{"formula": "AgCuLa", "sg": "P-6m2, no. 187", "xc": "DFT-PBE", "density of states within about 0.2 eV of the Fermi level [states/eV per atom]": 0.717, "mean Fermi velocity [10⁵ m/s]": 4.788}
{"formula": "SeSnTe", "sg": "P-3m1, no. 164", "xc": "DFT-PBE", "density of states within about 0.2 eV of the Fermi level [states/eV per atom]": 0.456}